## AlB2-type chromium diboride (10-11) surface, 3.9 Å thick layer
r2SCAN meta-GGA results
density of states within about 0.2 eV of the Fermi level: 0.341 states/eV per atom
spin polarisation near the Fermi level: 19.35 %
largest spin moment on one atom: 1.161 μB

## Pt4Ag, (101) film, ~10 Å thick ({531} of the parent cubic lattice), outermost Pt replaced by Pd
r2SCAN meta-GGA results
work function: 4.74 eV

## Ti2ZnN MAX phase
mBEEF results
density of states within about 0.4 eV of the Fermi level: 0.494 states/eV per atom

## Pd3Pt3NiSn (Amm2)
r2SCAN meta-GGA results
calculated band gap: 0.00 eV

## RbNaMg2P2 (P4mm), neutral rubidium monovacancy, 24-atom simulation cell, with respect to the elemental phases
DFT-LDA results
remark: doubtful: it includes the strain energy of another functional's geometry
formation energy: 2.51 eV

## MgZn3La4Sn4 (C2/m)
PET-OMat-S (machine-learned potential) results
bulk modulus: 53 GPa

## Mg14NiSn (Amm2), neutral magnesium monovacancy (site 4 of 7), 32-atom simulation cell, with respect to the elemental phases
rVV10 results
remark: doubtful: it includes the strain energy of another functional's geometry
formation energy: 0.76 eV

## BaAlSnH (P3m1), (11-20) surface, 9.1 Å film
r2SCAN meta-GGA results
ionization potential: 3.91 eV

## Hf2As (10-10) surface (P-62m), 12.5 Å thick layer
DFT-LDA results
work function: 4.16 eV

## K2Li2SSe (P4mm), substitutional phosphorus on the sulfur site, substitution level 1/4
HSE06 hybrid DFT results
substitution energy: 3.26 eV

## Ba2FeBiO6 (I4/mmm)
PBEsol+DMFT results
remark: not the ground state
largest lasting moment of a d shell in the paramagnet: 3.326 μB
largest instantaneous moment of a d shell: 3.536 μB

## Ta3Nb2Fe (Cmmm), (100) surface, 9.0 Å film
r2SCAN meta-GGA results
magnetic moment: 0.20 μB/atom

## Sc5PdNi4 (P4/mmm), neutral Ni vacancy (site 1 of 2), 40-atom cell
EV93 results
density of states within about 0.4 eV of the Fermi level: 0.720 states/eV per atom

## Sr2MgAu (110) surface (P4/mmm), 13.4 Å thick layer
HSE06 hybrid DFT results
calculated band gap: 0.00 eV

## NaLi3H4Se4 (P2)
r2SCAN meta-GGA results
electron effective mass: 0.40 m_e

## BaReF6 (R-3m), Mn substituting for Re, 1 in 8
HSE06 hybrid DFT results
calculated gap between filled and empty levels: 2.161 eV
net spin moment of the cell: 24 μB
largest spin moment on one atom: 2.682 μB

## TaNb2W5 (I4/mmm), neutral niobium monovacancy, 32-atom simulation cell, with respect to the elemental phases
r2SCAN meta-GGA results
formation energy: 5.24 eV

## TiSi2C3 (P3m1), substitutional zirconium on the titanium site, substitution level 1/9
r2SCAN meta-GGA results
substitution energy: 0.71 eV

## AgIn4AlTe8 (P-42m), Bi substituting for Te (next to 1 Ag and 2 In), 1 in 16
r2SCAN meta-GGA results
lattice constant a: 6.268 Å
lattice constant c: 12.58 Å
mean distance from the doped site to its 3 nearest neighbours: 2.897 Å
change in volume per atom: -0.158 %

## KBaVF6 (P3m1), neutral F vacancy (site 1 of 2), 27-atom cell, from the pure elements
optB88-vdW results
remark: doubtful: it includes the strain energy of another functional's geometry
formation energy: 5.65 eV

## Mg8Pt2Bi3 (Cmmm), neutral bismuth monovacancy (11-fold site), 26-atom simulation cell, with respect to the elemental phases
HSE06 hybrid DFT results
remark: doubtful: it includes the strain energy of another functional's geometry
formation energy: 1.06 eV

## Cd5HgSSe5 (R3), neutral Se vacancy (site 3 of 3), 24-atom cell, from the pure elements
GGA-PBEsol results
formation energy: 2.28 eV

## ordered Ba0.5Sr0.25Ca0.25 (P4mm), substitutional cesium on the barium site (next to 8 Ba, 4 Ca and 2 Sr), substitution level 1/16
r2SCAN meta-GGA results
lattice constant a: 4.990 Å
lattice constant c: 9.315 Å
mean distance from the doped site to its 14 nearest neighbours: 4.596 Å
change in volume per atom: 1.365 %

## BaGaAlTe4 (P4/nbm)
BEEF-vdW results
calculated smallest direct gap: 1.066 eV

## Pd2Ni (I4/mmm), (100) surface, 6.8 Å film
SevenNet-0 (machine-learned potential) results
surface energy: 1.56 J/m2

## Ba2VN3 (Cmcm), substitutional phosphorus on the nitrogen site (6-fold site), substitution level 1/18
r2SCAN meta-GGA results
mean distance from the doped site to its 2 nearest neighbours: 2.352 Å
change in volume per atom: 1.664 %

## IrPTe (Pmn21)
DFT-LDA results
remark: doubtful: the gap is so narrow that the bands may be inverted
hole mass (harmonic mean over directions): 0.272 m_e

## Ga4Al4Te3SeS4 (P3m1)
HSE06+D3 results
energy of mixing from GaAlTeS and GaAlSeS in the P3m1 structure: 1.228 meV/atom

## YAu5 (F-43m), neutral yttrium monovacancy, calculated in a cell of 24 atoms
r²SCAN+SOC results
density of states within about 0.4 eV of the Fermi level: 0.408 states/eV per atom

## Rb2Cu2ZrS4 (C2/m)
GGA-PBEsol results
bulk modulus: 50 GPa

## monazite-type lanthanum orthovanadate, substitutional lutetium on the vanadium site, substitution level 1/4
GGA-PBEsol results
net spin moment of the cell: 2 μB
largest spin moment on one atom: 0.884 μB

## tantalum disulphide (R-3m), substitutional tungsten on the tantalum site, substitution level 1/8
GAM results
density of states within about 0.4 eV of the Fermi level: 0.467 states/eV per atom